Q: What does HSE give for PbSe2 (lead diselenide) (I4/mcm, no. 140)?
A: The computed lowest direct band-gap energy E_dir is 0.811 eV.